Within B2GP-PLYP-D3(BJ)//ωB97X-D3(BJ), the fragmentation of MoBr into molybdenum and bromine atoms in the vapor phase (remark: not checked against measurements; includes a large, rough spin-orbit shift) is found to have a bond dissociation energy (BDE) at 0 K of 3.32 eV. Within r2SCAN meta-GGA, B segregated at the Σ3 (112)[1-10] symmetric tilt grain boundary in fcc Ir (area per solute atom of 0.72 nm²) (remark: not checked against measurements) is found to have a solute segregation energy at the fracture surface, lowest-energy site of both surfaces, relative to an interstitial site in bulk Ir (negative means attraction to the surface) of -2.08 eV. the reaction Ir(C2H4)(Cp)* → Ir(Cp)* + C2H4* on Si-terminated IrSi(011) (axes b < a < c) was studied in optB88-vdW//rev-vdW-DF2 (remark: this method puts whole depositions too far uphill), where its energy of reaction with all species adsorbed separately equals -0.74 eV. the Al adatom on Au-terminated fluorite AuAl2(100) (most stable termination, unreconstructed) was studied in RPBE (remark: not checked against measurements; its lowest form is 2 × Al vacancy plus 3 × Al adatom; this ideal face wouldn't be stable in equilibrium), where its effective formation energy at 300 °C relative to the stoichiometric bulk crystal equals -0.77 eV. Within r2SCAN meta-GGA, heavily tin-doped InP (F-43m, 1.2×10²¹ dopant atoms/cm³ on 6.25% of the indium sites) (ordered doping with neutral centers, lattice parameters constrained to undoped r2SCAN+rVV10 values, excluding spin-orbit coupling) (remark: the same calculation in HSE06 missed its lab check) is found to have an optical bandgap increase with EF raised rigidly in the undoped host bands to give the same electron count of 1.125 eV, a rigid-band conductivity effective mass of the pure host at the same free-electron density of 0.301 m_e and an unscreened plasma frequency ħω_p (rigid-band model of the undoped host, same electron density) of 2.37 eV. Within r2SCAN meta-GGA, an O vacancy with added 2 H near the interface of Al2O3 on Si(001) (0.2 Å into the amorphous Al2O3 from interface 1, the upper (001) face of Si against Al2O3) (remark: one site in one model; shallow levels aren't counted) is found to have a charge state stable for all Fermi levels in the Si band gap of 0.00 e. Within PBEsol (partly with r²SCAN force constants) + T-matrix and Boltzmann transport, substitutional H on the O site (HO) in wurtzite BeO in P63mc (1×10²⁰ cm⁻³ defects in the -1 charge state, H displaced on relaxation into an interstitial–vacancy-like pair, without phonon–carrier scattering) (remark: the same calculation in r2SCAN missed its lab check on dopants that give free carriers; the defect's scattering is probably a little low) is found to have an avg. phonon-defect scattering rate (ΔIFC only, f = 3 THz) of 1.9 ns⁻¹, an avg. phonon-defect scattering rate (ΔIFC only, f = 4 THz) of 7.6 ns⁻¹, an avg. phonon-defect scattering rate (ΔIFC only, f = 6 THz) of 84 ns⁻¹, an avg. phonon-defect scattering rate (ΔIFC only, f = 8 THz) of 180 ns⁻¹, an avg. phonon-defect scattering rate (ΔIFC only, f = 12 THz) of 150 ns⁻¹ and an avg. phonon-defect scattering rate (ΔIFC only, f = 16 THz) of 140 ns⁻¹. Within RPBE//rev-vdW-DF2, the reaction Nb(N(CH3)2)5(g) + 2/3 Si3H8(g) → NbSi2(s) + 5 CH3NCH2(g) + 31/6 H2(g) (remark: this method missed its lab check, putting depositions too far uphill) is found to have a ΔE_elec of reaction of 3.00 eV, a reaction free energy at 200 °C with each gas at 1 bar of -3.55 eV, a reaction free energy at 300 °C with each gas at 1 bar of -4.72 eV and a reaction free energy at 400 °C with each gas at 1 bar of -5.88 eV. Within HSE06 on r²SCAN geometries, an O atom (bonded to 4 In; 2.82 Å from the defect) at interstitial H (charge -1; as H on metal; nearest metals In at 1.8 Å, In at 1.9 Å, In at 3.2 Å, In at 3.3 Å and In at 3.4 Å) in In2O3 in the amorphous state (remark: such values missed their lab check; a learned potential made the glass; usually not the lowest form at this charge; includes a lasting rearrangement of the glass) is found to have a ¹⁷O quadrupolar coupling constant C_Q of 3.93 MHz. Within ωB97M-V/SMD//B3LYP-D4, the aqueous cleavage of the Si-N bond of Si(OH)3-N(SiH3)2 (a cluster model of silicon nitride) by NH2OH (by its O) (3 added explicit waters, c(etchant) = 1 mol/L, along the associative path) (remark: this method missed its lab check) is found to have a ΔEel(separated reactants → product complex) of -55.2 kJ mol⁻¹. An H atom (neighbours In at 1.74 Å (which has 4 O); nearest O at 2.37 and 2.60 Å) at interstitial H (charge -1; as H on metal; nearest metals In at 1.7 Å, Zn at 2.4 Å, Zn at 2.4 Å, Zn at 2.5 Å and In at 2.8 Å) in amorphous oxide with a metal composition of In:Ga:Zn = 3:1:2 was studied in r2SCAN meta-GGA (remark: such values missed their lab check, which had only other elements; a learned potential made the glass; usually not the lowest form at this charge), where its ²H NMR quadrupolar coupling parameter C_Q equals 0.058 MHz and its electric field gradient asymmetry parameter equals 0.10. Within r2SCAN meta-GGA, interstitial hydrogen at the coincidence interface joining the (110) face of tetragonal MoSi2 to the nitrogen-terminated (0001) face of TaN in the WC structure (one solute atom per 0.71 nm², with TaN strained 2.8% and 2.5% to fit a 4:9 surface-cell match at 0.1° rotation) (remark: not checked against measurements; an idealized interface, with no sites tried inside the TaN) is found to have a most negative segregation energy from an interstitial site in bulk MoSi2 (negative if segregation is favoured) of -1.92 eV.